First-principles data

With r²SCAN, we obtain for neutral O in an interstitial position (O<sub>i</sub>) in AlTaTi<sub>6</sub>C<sub>4</sub> (No. 187) (48-atom cell) a density of states within about 0.4 eV of the Fermi energy of 0.408 states/eV per atom.
With PBEsol, we obtain for a neutral Ag monovacancy (V<sub>Ag</sub>) (site 2 of 2) in InAg<sub>4</sub>Sc<sub>5</sub> (No. 123) (40-atom cell) a density of states within about 0.4 eV of the Fermi energy of 1.007 states/eV per atom.
Calculations on a W substitutional on Cr (W<sub>Cr</sub>) in Ga<sub>4</sub>Cr (No. 166) (1 in 5) with r²SCAN yield a density of states within about 0.4 eV of the Fermi energy of 0.192 states/eV per atom.
Calculations on Cd substituting for Mg in MgYZn (P31m) (1 in 9) with PBEsol yield a density of states within about 0.4 eV of the Fermi energy of 0.723 states/eV per atom.
Calculations on In<sub>3</sub>Au<sub>2</sub>PtSc<sub>3</sub> (No. 157) with mTASK yield a density of states within about 0.4 eV of the Fermi energy of 0.333 states/eV per atom.
With LDA, we obtain for NbZrHfN<sub>2</sub> (No. 160) a density of states within about 0.4 eV of the Fermi energy of 0.375 states/eV per atom.
Calculations on a Sb substitutional on Sn (Sb<sub>Sn</sub>) in SnV<sub>6</sub>Ge (No. 200) (1 in 4) with r²SCAN yield a density of states within about 0.4 eV of the Fermi energy of 1.210 states/eV per atom.
Calculations on a Bi substitutional on Sb (Bi<sub>Sb</sub>) (4-fold site) in ZnPdBaSb<sub>2</sub> (No. 67) (1 in 12) with WC yield a density of states within about 0.4 eV of the Fermi energy of 0.293 states/eV per atom.
Calculations on W substituting for Mo in Ta6NbMo (Cmmm) (1 in 4) with PBEsol yield a density of states within about 0.4 eV of the Fermi energy of 1.221 states/eV per atom.
With OFR2, we obtain for a S substitutional on As (S<sub>As</sub>) in NiAs-type AlAs (1 in 18) (remark: doubtful) a density of states within about 0.4 eV of the Fermi energy of 0.140 states/eV per atom.
With PBEsol, we obtain for Ni<sub>3</sub>CaSi<sub>2</sub> (No. 191) a density of states within about 0.4 eV of the Fermi energy of 0.554 states/eV per atom.
With PBEsol, we obtain for a neutral Sc monovacancy (V<sub>Sc</sub>) (14-fold site) in Cu<sub>2</sub>CoSc<sub>3</sub> (No. 65) (24-atom cell) a density of states within about 0.4 eV of the Fermi energy of 0.786 states/eV per atom, a net spin magnetic moment per cell of 0.000 Bohr magnetons and a largest atomic spin magnetic moment of 0.000 Bohr magnetons.
With r²SCAN, we obtain for YBaSb (No. 139) a density of states within about 0.4 eV of the Fermi energy of 1.103 states/eV per atom.
Calculations on neutral antisite Pd on the Zr sublattice (Pd<sub>Zr</sub>) in Al<sub>3</sub>PdCo<sub>2</sub>Zr<sub>3</sub> (No. 157) (27-atom cell) with HSE06 yield a density of states within about 0.4 eV of the Fermi energy of 0.477 states/eV per atom.
Calculations on TaNb2MoS8 (Cm) with HSE06+D3(BJ) yield a density of states within about 0.4 eV of the Fermi energy of 0.401 states/eV per atom.
Calculations on a Fe substitutional on Ru (Fe<sub>Ru</sub>) in ZnCoRuTa (No. 216) (1 in 8) with r²SCAN yield a density of states within about 0.4 eV of the Fermi energy of 0.239 states/eV per atom.
Calculations on a Si substitutional on In (Si<sub>In</sub>) (8-fold site) in In<sub>3</sub>Zn<sub>8</sub>Ca<sub>3</sub> (No. 12) (1 in 6) with r²SCAN+D3(BJ) yield a density of states within about 0.4 eV of the Fermi energy of 0.350 states/eV per atom.
With rMS-RPBEl, we obtain for Sn<sub>2</sub>Cd<sub>2</sub>MgSe<sub>5</sub> (No. 8) a density of states within about 0.4 eV of the Fermi energy of 0.058 states/eV per atom.
With PBEsol, we obtain for a Pb substitutional on Ag (Pb<sub>Ag</sub>) (site 1 of 7) in In<sub>2</sub>Ag<sub>7</sub>Au<sub>3</sub> (No. 156) (1 in 28) a density of states within about 0.4 eV of the Fermi energy of 0.313 states/eV per atom.
Calculations on WFeIr6 (P4/mmm) with r²SCAN yield a density of states within about 0.4 eV of the Fermi energy of 0.604 states/eV per atom and a largest atomic spin magnetic moment of 3.420 Bohr magnetons.
Calculations on In<sub>2</sub>FeTi<sub>6</sub> (No. 189) with HSE06 yield a density of states within about 0.4 eV of the Fermi energy of 0.736 states/eV per atom.
With optB86b-vdW, we obtain for a Bi substitutional on Ta (Bi<sub>Ta</sub>) in beta-Ta<sub>2</sub>N (1 in 18) a density of states within about 0.4 eV of the Fermi energy of 0.408 states/eV per atom.
With r²SCAN+rVV10, we obtain for a Cd substitutional on Zn (Cd<sub>Zn</sub>) in Zn<sub>4</sub>RuSc<sub>2</sub> (No. 129) (1 in 16) a density of states within about 0.4 eV of the Fermi energy of 0.242 states/eV per atom.
With r²SCAN, we obtain for a Hg substitutional on Ga (Hg<sub>Ga</sub>) in Ga<sub>2</sub>Ti<sub>2</sub>Hf (No. 127) (12.5% Hg) (remark: doubtful: the cells may differ in a second way, such as a distortion that only some of them made, so their differences needn't come from the stated change) a density of states within about 0.4 eV of the Fermi energy of 0.962 states/eV per atom.
With r²SCAN, we obtain for Ga substituting for Al (next to 5 Al) in BaRhAl6 (P4/mmm) (1 in 24) a density of states within about 0.4 eV of the Fermi energy of 0.359 states/eV per atom.
Calculations on Cu<sub>7</sub>CaO<sub>12</sub> (No. 204) with r²SCAN+D3(BJ)-ATM yield a density of states within about 0.4 eV of the Fermi energy of 0.404 states/eV per atom.
With TPSS, we obtain for MgLaNi4 (F-43m) a density of states within about 0.4 eV of the Fermi energy of 0.858 states/eV per atom.
Calculations on an As substitutional on Sb (As<sub>Sb</sub>) in AlGaSb<sub>2</sub> (No. 21) (1 in 16) with HSE06 (remark: doubtful: the cells may differ in a second way, such as a distortion that only some of them made, so their differences needn't come from the stated change) yield a density of states within about 0.4 eV of the Fermi energy of 0.312 states/eV per atom.
Calculations on a neutral Zn interstitial in Pt4AuZn10 (C2/m) (45-atom cell) with PBEsol yield a density of states within about 0.4 eV of the Fermi energy of 0.331 states/eV per atom.
Calculations on a Pb substitutional on Ga (Pb<sub>Ga</sub>) in GaZr<sub>2</sub>Sb<sub>3</sub> (No. 115) (1 in 4) with rVV10 yield a density of states within about 0.4 eV of the Fermi energy of 0.417 states/eV per atom.
Calculations on Al<sub>2</sub>NbTi (No. 123) with BEEF-vdW yield a density of states within about 0.4 eV of the Fermi energy of 0.710 states/eV per atom.
With HSE12, we obtain for a Nb substitutional on Ta (Nb<sub>Ta</sub>) (site 1 of 2) in MoTa<sub>2</sub>Si<sub>2</sub>C<sub>5</sub> (No. 156) (12.5% Nb) a density of states within about 0.4 eV of the Fermi energy of 0.289 states/eV per atom.